Calculated properties

| formula | system | method | remark | result |
|---|---|---|---|---|
| Ge(100)-(2×1) with two H per dimer, one on each dimer atom | reaction Ge-H* + MoO2Cl2 → Ge-Cl* + MoHO2Cl, supercell area of 1.28 nm² | HSE06-D3(BJ)//r2SCAN+rVV10 with a ωB97M-V cluster correction | not checked against measurements | reaction energy from the separated reactants to the adsorbed products -0.15 eV; energy of the separated products relative to the separated reactants 0.47 eV; energy of desorption of the volatile product 0.62 eV |
| amorphous HfO2 with 6.7 OH per nm² | full inhibitor layer of dichlorodimethylsilane (bound by SiMe2Cl2 + H* → SiC2H6Cl* + HCl), 1.19 nm² cell, 3.3 molecules per nm² | r2SCAN+rVV10 | one patch of a glass that a learned potential made | mean silicon-oxygen bond length to the surface 1.63 Å; mean net Bader charge of the largest adsorbed fragment per molecule 0.83 e; change in surface dipole moment per simulation cell from the uninhibited surface (positive when its positive end faces outward) -0.28 e Å |
| β-Si3N4(0001) with 6.0 OH and 6.0 NH per nm², carrying the product of O-H* + Mo(NtBu)2(NMe2)2 → O-Mo(NtBu)2(NMe2)* + HNMe2 | reaction Mo(NtBu)2(NMe2)* + H2 → MoH(NtBu)2* + HNMe2, supercell area of 1.50 nm² | HSE06-D3(BJ)//r2SCAN+rVV10 | not checked against measurements; the adsorbed and transition states count from slightly different forms of the surface; the precursor's own reaction is doubtful; the reference surface relaxed to a lower form; the slab has a lower form | transition-state energy relative to the adsorbed state 1.51 eV |
| bare TiN(100) slab | MoCl5 adsorbed on a full inhibitor layer of ethanethiol (bound by EtSH → C2H5S* + ½ H2; 5.0 per nm²), less one molecule per cell,, supercell area of 1.78 nm² | r2SCAN+rVV10 | not checked against measurements | adsorption energy of the intact molecule, negative when bound -3.71 eV |
| clean (110) facet of W | trimethylaluminium adsorbed on a full inhibitor layer of butanethiol (bound by BuSH → C4H9S* + ½ H2; 6.1 per nm²), supercell area of 1.48 nm² | optB88-vdW//r2SCAN+rVV10 | not checked against measurements | adsorption energy of the intact molecule, negative when bound -0.42 eV |
| clean (0001) facet of Ru | reaction Hf(NMe2)4 → C8H23HfN4* + H* (by C-H scission; Hf(NMe2)4 = tetrakis(dimethylamido)hafnium) at a full inhibitor layer of butylsilane (bound by SiH3(nBu) → SiC4H10* + H2; 6.3 per nm²), supercell area of 1.57 nm² | r2SCAN+rVV10 | not checked against measurements; a surface atom is drawn up, over an unknown barrier; from a constrained structure, not a true saddle; the inhibitors move aside, over an unknown barrier; the reference layer relaxed to a lower form | apparent barrier (transition state vs. separated reactants) 6.65 eV; transition-state energy relative to the adsorbed state 7.32 eV; change in transition-state energy due to the inhibitor (inhibited − uninhibited, most favorable site on each) 10.23 eV |
| amorphous TiO2 with 4.1 OH per nm², carrying the product of O-H* + Mo(PhEt)2 → O-Mo(PhEt)(PhEt·H)* | reaction Mo(PhEt)(PhEt·H)* + H2 → MoH(PhEt)(PhEt·H)* + H* (with that H on an atom that held the fragment), 1.46 nm² cell | HSE06-D3(BJ)//r2SCAN+rVV10 | not checked against measurements; a product has no bond to the surface, and might desorb; one patch of a glass that a learned potential made; other bonds change too; the precursor's own reaction is doubtful | reaction energy from the separated reactants to the adsorbed products -0.11 eV |
| amorphous SiO2 with 4.1 OH per nm² | reaction O-H* + HfCl4 → O-HfCl3* + HCl at a full inhibitor layer of (dimethylamino)dimethyl(octyl)silane (bound by SiMe2(nOct)(NMe2) + H* → SiC10H23* + C2H7N; 2.8 per nm²), 1.45 nm² cell, gas at 10 Pa | transition-state theory on HSE06-D3(BJ)//r2SCAN+rVV10 | not checked against measurements; one patch of a glass that a learned potential made; the slab has a lower form; with estimated vibrations | Arrhenius activation energy referenced to the adsorbed state at 250 °C 2.25 eV; log10[k(250 °C)/s⁻¹] for the adsorbed precursor state reacting -10.1; log10(k_−1/s⁻¹) for the reverse step at 250 °C 11.9; log10 of the reaction probability per surface collision at 250 °C -20.1 |
| clean (110) facet of Cu | reaction C4H9S* → C4H9* + S* at a full inhibitor layer of butanethiol (bound by BuSH → C4H9S* + ½ H2; 5.6 per nm²), supercell area of 1.08 nm² | transition-state theory on r2SCAN+rVV10 | this method missed its lab check on layers' densities and losses; a surface atom is also pulled from its site; other bonds change too; the products may lie far above their lowest places; with estimated vibrations | log10(k_−1/s⁻¹) for the reverse step at 250 °C 6.1 |
| clean (110) facet of Mo | reaction [CHO2]* + Mo(CO)6 → [CHO2]Mo(CO)5* + CO at a full inhibitor layer of HCOOH (bound by HCOOH → CHO2* + ½ H2; 7.2 per nm²), less one molecule per cell,, 1.54 nm² periodic slab, gas held at 10 Pa | transition-state theory on r2SCAN+rVV10 | not checked against measurements; with estimated vibrations | log10 A (s⁻¹) for desorption of the gaseous product at 250 °C 19.0 |
| wz-CoO(0001) with 5.7 bridging OH nm⁻², as a model of the native oxide on cobalt | reaction C2H5O* → C2H4O + H* at a full inhibitor layer of ethanol (bound by EtOH + OH* → C2H5O* + H2O; 5.7 per nm²), supercell area of 1.40 nm² | transition-state theory on r2SCAN+rVV10 | this method missed its lab check on layers' densities and losses; an unconfirmed saddle; the loss may only thin the layer; the saddle may be that of another motion; with estimated vibrations | log10 of the net rate per site in s⁻¹ at 150 °C, ignoring competing reactions -5.8; log10 of the net rate per site in s⁻¹ at 250 °C, ignoring competing reactions -1.2; log10 of the net rate per site in s⁻¹ at 350 °C, ignoring competing reactions 1.9; log10 of the net rate per site in s⁻¹ at 450 °C, ignoring competing reactions 4.0 |
| amorphous Al2O3 with 7.2 OH per nm² | bis(acetylacetonato)dioxomolybdenum adsorbed on a full inhibitor layer of acetylacetone (enol) (bound by Hacac + OH* → C5H7O2* + H2O; 3.6 per nm²), 1.11 nm² cell | transition-state theory on rev-vdW-DF2//r2SCAN+rVV10 | not checked against measurements; crowded by its periodic images; one patch of a glass that a learned potential made; the slab has a lower form; with estimated vibrations | Arrhenius Ea for molecular desorption at 250 °C 0.60 eV; log10 of the rate coefficient for molecular desorption in s⁻¹ at 150 °C 11.4; log10 of the rate coefficient for molecular desorption in s⁻¹ at 250 °C 12.8 |
| amorphous WO3 with 4.1 OH/nm² (model of the native oxide on W) | bis(ethylcyclopentadienyl)ruthenium adsorbed on a full inhibitor layer of 3-hexyne (bound by hexyne + H* → C6H11*; 2.7 per nm²), supercell area of 1.46 nm² | HSE06-D3(BJ)//r2SCAN+rVV10 | not checked against measurements; one patch of a glass that a learned potential made | adsorption energy of the intact molecule, negative when bound -0.82 eV |
| Si(100)-(2×1) with one Si–NH2 and one Si–H per dimer and all Si–NH2 sites along the same edge of the row | reaction Ru(dmbd)(CO)3 → Ru(dmbd)(CO)2* + CO (Ru(dmbd)(CO)3 = tricarbonyl(2,3-dimethylbutadiene)ruthenium), 1.18 nm² periodic slab, gas held at 10 Pa | transition-state theory on rev-vdW-DF2//r2SCAN+rVV10 | this method missed its lab check on sticking probabilities | log10 of the net rate per site in s⁻¹ at 150 °C, ignoring competing reactions -14.1; log10 of the net rate per site in s⁻¹ at 250 °C, ignoring competing reactions -11.6; log10 of the net rate per site in s⁻¹ at 350 °C, ignoring competing reactions -9.9; log10 of the net rate per site in s⁻¹ at 450 °C, ignoring competing reactions -8.6 |
| amorphous Ta2O5 with 4.7 OH per nm², carrying the product of O-H* + RuCpEt(CO)2 → O-Ru(C5H5)(CO)2* + C2H6 | reaction Ru(C5H5)(CO)2* + H2 → RuH(CO)2* + CpH, 1.27 nm² cell | HSE06-D3(BJ)//r2SCAN+rVV10 | not checked against measurements; one patch of a glass that a learned potential made; other bonds change too; the gaseous product is hardly bound there; the slab has a lower form | reaction energy from the separated reactants to the adsorbed products 1.07 eV |
| native oxide of molybdenum, modeled as amorphous MoO3 with 4.1 OH per nm² | reaction O-H* + Ru(EtCp)2 → O-Ru(EtCp)* + EtCpH (Ru(EtCp)2 = bis(ethylcyclopentadienyl)ruthenium) at a full inhibitor layer of 3-hexyne (bound by hexyne + H* → C6H11*; 2.7 per nm²), supercell area of 1.46 nm² | rev-vdW-DF2//r2SCAN+rVV10 | not checked against measurements; a higher saddle may lie on the way; a lower path may exist; from a constrained structure, not a true saddle; one patch of a glass that a learned potential made | apparent barrier (transition state vs. separated reactants) 2.00 eV; transition-state energy relative to the adsorbed state 2.59 eV; change in transition-state energy due to the inhibitor (inhibited − uninhibited, most favorable site on each) 1.98 eV |
| clean (111) facet of Ir | tetrakis(dimethylamido)hafnium adsorbed on a full inhibitor layer of aniline (bound by aniline → aniline*; 1.3 per nm²), 1.59 nm² periodic slab, gas held at 10 Pa | transition-state theory on optB88-vdW//r2SCAN+rVV10 | not checked against measurements; with estimated vibrations | log10(θ) at adsorption-desorption equilibrium for the intact molecule, 250 °C, reactions ignored -3.0 |